1. cubic PdCu₃N (copper palladium nitride) (Pm3̄m, no. 221), (111) face: r2SCAN electron work function 5.45 eV
2. orthorhombic Rb₂CuNbTe₄ (Fddd, no. 70): r2SCAN+rVV10 formation energy from the elements -0.77 eV atom⁻¹
3. hexagonal HfCo₃B₂ (P6/mmm, no. 191), (112̄1) face: RPBE (remark: on (11−21), next to Co and Hf, at a higher saddle than the lowest, with the bond at 1.23 Å) RPBE transition-state energy for N₂ dissociation 0.39 eV
4. orthorhombic Ga₂TeS (Pmma, no. 51): HSE06+D3 theoretical energy gap 1.28 eV